DFT results

crystal; system; theory; remark; computed band center of the majority-spin Ge s states within the gap relative to E_VBM [eV]; computed lower band edge of the majority-spin Ge s defect band within the gap, above EV [eV]; computed top of the majority-spin Ge s level in the gap above the valence band edge [eV]; occupation of the Ge s level in the gap, majority spin [%]; percentage of the majority-spin Ge s in-gap level residing on the Ge atom [%]
InAlP2 (P-4m2) doped with germanium to 3.4×10²⁰ cm⁻³ (3.12% of the aluminum sites); ordered alloy phase, periodic dopants in the neutral charge state, undoped r2SCAN lattice vectors, spin-orbit effects omitted; LAK on r2SCAN geometries; not checked against measurements; 1.76; 1.54; 1.82; 99; 29
AlAs (space group F-43m) doped with 6.8×10²⁰ cm⁻³ Ge occupying 3.12% of the Al sublattice; periodic dopants in charge state q = 0, undoped lattice parameters from r2SCAN, w/o SOC; HSE06 on r2SCAN geometries; not checked against measurements; 1.78; 1.78; 1.78; 100; 31
InAlP2 (P-4m2) doped with germanium to 6.8×10²⁰ cm⁻³ (6.25% of the aluminum sites); ordered alloy phase, periodic dopants in the neutral charge state, undoped r2SCAN lattice vectors, spin-orbit effects omitted; LAK on r2SCAN geometries; not checked against measurements; 1.75; 1.60; 1.84; 100; 29